Crystal  Symmetry  Case  Theory  Remark  Result
zirconium silicate  I4<sub>1</sub>/amd, No. 141  bromine hopping between interstitial positions, zircon-type, q = +1  r2SCAN  -  barrier to migration in the [0 0 1] direction 0.37 eV; upper bound on the 3D migration barrier 1.07 eV
zirconium ditelluride  P6<sub>3</sub>mc, No. 186  (0001) slab, Te-terminated, with Zr beneath  r2SCAN+rVV10  -  avg. surface energy γ<sub>s</sub> 0.16 J m-2; cleavage energy E<sub>cl</sub> 20.1 meV Å⁻²; average tensile surface stress (τ<sub>11</sub> + τ<sub>22</sub>)/2 0.0 N/m
TaIr  Pmma  (001) surface, ending in Ir over 2 Ta  r2SCAN  -  vacuum work function 4.69 eV
silicon  Fd-3m, No. 227  vacancy-assisted diffusion of substitutional oxygen on silicon sites, diamond-cubic, q = -1, unpaired electrons: 1  HSE06  The program warned of excitonic_instability at the lowest form or on the highest hop, so an electronic state may not be the lowest; In HSE06 the form with 3 unpaired electrons is 0.09 eV lower, and its own barrier is 2.28 eV  migration barrier in all three dimensions 1.77 eV; highest TS energy among impurity hops 1.70 eV
barium magnesium fluoride  Cmc2<sub>1</sub>, No. 36  -  r2SCAN with HSE06 band edges  only lower bounds  E<sub>C</sub> − E<sub>F</sub> at the n-type dopability limit 0.85 eV
SnCdAg<sub>2</sub>Se<sub>2</sub>S<sub>2</sub>  Fmm2, No. 42  neutral sulfur vacancy, S-rich  r2SCAN+rVV10  -  E<sub>form</sub> 1.67 eV
Ba3Si2As4  C2/c  Sn on As's site, site 8f at 0.25 0.2 0.29  r2SCAN+rVV10 with HSE06 band edges  further charges may be stable  number of unpaired electrons (q = +3) 0.00; number of unpaired electrons (q = +1) 0.00; number of unpaired electrons (q = 0) 1; number of unpaired electrons (q = -1) 0.00
Ni<sub>4</sub>ZnO<sub>8</sub>  R-3m, No. 166  (10-11) slab, O-terminated, with O and ZnNi<sub>2</sub> beneath and, on the other side, terminated by 2 O, with 2 Ni beneath  r2SCAN  -  avg. surface energy γ<sub>s</sub> 1.39 J m-2; average tensile surface stress (τ<sub>11</sub> + τ<sub>22</sub>)/2 1.7 N/m
GaMgY  P-62m, No. 189  (10-10) slab, Y-terminated, with Ga beneath  r2SCAN  -  surface energy per unit area 1.42 J m-2
Y<sub>4</sub>PTe<sub>3</sub>  Cmmm, No. 65  (110) slab, terminated by a half-occupied layer of Te, with Y beneath  r2SCAN+rVV10  -  surface energy per unit area 1.06 J m-2
CdCu<sub>2</sub>SiTeS<sub>3</sub>  Cm, No. 8  (11-1) slab, terminated by a half-occupied layer of Cd, with S beneath  r2SCAN  -  avg. surface energy γ<sub>s</sub> 0.46 J m-2; average tensile surface stress (τ<sub>11</sub> + τ<sub>22</sub>)/2 -0.3 N/m
IrVTi<sub>2</sub>  Ama2, No. 40  (100) slab, terminated by a half-occupied layer of Ti, with TiVIr beneath  r2SCAN  -  Δz of surface Ti (positive away from the slab center) 0.03 Å
ordered Cd<sub>0.125</sub>Zn<sub>0.875</sub>Se  F-43m, No. 216  cadmium vacancy  r2SCAN with HSE06 band edges  further charges may be stable  ZPL position for electron capture by a center of charge -1 1.24 eV; reorganization energy for electron capture by the q = -1 defect 0.36 eV; ⟨ħω⟩ (e⁻ capture, initial q = -1) 18 meV; Huang–Rhys factor S (lower bound, electron capture, q = -1) 19.4; classical electron capture barrier ΔE<sub>b</sub> (initial charge -1) 0.54 eV; emission peak energy for radiative electron capture in charge state -1 0.88 eV
HfS3  Cmcm  As on S's site, site 8g at 0.2 0.91 0.25  r2SCAN+rVV10 with HSE06 band edges  -  acceptor ionization energy (0/−) 1.20 eV; (0/−) acceptor level below the conduction band 0.59 eV
barium calcium carbonate  P2<sub>1</sub>/m, No. 11  calcium vacancy, in the growth that favours it most  r2SCAN with HSE06 band edges  further charges may be stable  defect formation energy at the valence band maximum (q = -1) 4.10 eV; defect formation energy at the valence band maximum (q = -2) 6.19 eV
Sc3Mn3Al7Si5  P63/mmc  (10-11) surface, ending in 4 Al over Si  r2SCAN  -  vacuum work function 4.28 eV
Ti<sub>2</sub>Y<sub>2</sub>Ge<sub>2</sub>N  I4/mmm, No. 139  (001) slab, Y-terminated, with Ge beneath  r2SCAN  -  m<sub>loc</sub> of the uppermost Ti sites 0.21 μB
CaNi3O4  Pm-3n  (110) surface, ending in half a plane of CaO2 over Ni  r2SCAN+U  -  surface energy per unit area 2.51 J m-2
Li<sub>2</sub>B<sub>6</sub>O<sub>9</sub>F<sub>2</sub>  Cc, No. 9  oxygen-on-fluorine antisite defect, site 4a at 0.27 0.36 0.15  r2SCAN with HSE06 band edges  further charges may be stable  acceptor ionization energy (0/−) 2.46 eV; (0/−) acceptor level below the conduction band 5.65 eV
La<sub>2</sub>OSe<sub>2</sub>  Pnma, No. 62  (001) slab, Se-terminated, with La, La, O, Se and Se beneath, from the bulk band edges  HSE06  -  E<sub>vac</sub> − E<sub>CBM</sub> 3.73 eV
Ca3Sc2Si3O12  Ia-3d  neutral O vacancy, O-rich  r2SCAN  -  E<sub>form</sub> 6.48 eV
alpha-V2O5  Pmmn  O vacancy, site 4e at 0.25 0.1 0.49  r2SCAN+rVV10 with HSE06 band edges  further charges may be stable  (2+/+) double donor level above the valence band 2.41 eV; (2+/+) double donor level below the conduction band 0.85 eV
Sb<sub>3</sub>SeS<sub>3</sub>  P-1, No. 2  -  r2SCAN+rVV10  -  stacking period per layer in the parent crystal 8.25 Å; shortest interlayer contact 3.25 Å
m-hafnium oxide  -  strontium-on-hafnium substitution adjacent to a silicon-on-hafnium substitution  r2SCAN  the host may rearrange around Si_Hf–Sr_Hf(0); the host may rearrange around Sr_Hf(0)  E<sub>b</sub> (isolated defects minus complex) for Si<sub>Hf</sub>[0] + Sr<sub>Hf</sub>[0] ⇌ (Si<sub>Hf</sub>-Sr<sub>Hf</sub>)[0] 1.83 eV